DFT results

Formula & Space group & Method & Remark & Result \\
\hline
AuSnSb & F-43m & DFT (LDA) & doubtful & near-Fermi-level density of states (DOS, window half-width ≈ 0.2 eV) 0.309 states/eV per atom \\
Sr2HfH8 & C2/m & MACE-MPA-0 (machine-learned potential) & - & average volume per atom 12.6 Å³/atom \\